AM05 predicts that the Sr_Y defect (next to 6 Ag and 4 Au) in Y2AuAg3 (P4mm) (on 1 of 8 sublattice sites) has a DOS within ~0.4 eV of EF of 0.392 states/eV per atom.
HSE06 gives the (10-10) ScZrIn surface (P63/mmc) (d_slab = 4.3 Å) (remark: doubtful: the cells may differ in a second way, such as a distortion that only some of them made, so their differences needn't come from the stated change) a DOS within ~0.2 eV of EF of 1.059 states/eV per atom.
r2SCAN+rVV10 gives the Cu_Te defect in hexagonal gallium telluride (on 1 of 16 sublattice sites) a substitution energy of 3.02 eV.
PBEsol gives the (110) surface of Ti2Nb2CN3 (P4/mmm) (6.5 Å film) (remark: doubtful) a DOS within ~0.2 eV of EF of 0.475 states/eV per atom.
PBEsol predicts that In2AlGaSe4 (Pm) has a theoretical density of 5.623 g/cc, an average distance from each atom to its closest neighbor of 2.512 Å, a unit-cell parameter a of 4.501 Å, a b of 3.959 Å, a c lattice constant of 10.64 Å and a conventional-cell β of 90.09 degrees.
HSE06 gives a neutral Zr interstitial in ZrVSe4 (P21) (24-atom cell) a DOS within ~0.4 eV of EF of 0.083 states/eV per atom, a spin polarization near the Fermi level of 18.99 %, a total spin magnetic moment of the cell of 5.998 μ_B and a maximum atom-resolved spin moment of 1.922 μ_B.
HSE12 predicts that the (11-20) Pb3Sn2Se5 surface (R-3m) (d_slab = 4.3 Å) has a computed energy band gap of 2.05 eV.
PBEsol gives BaRuV2O8 (P-3m1) a net spin moment of 0.17 μ_B/atom.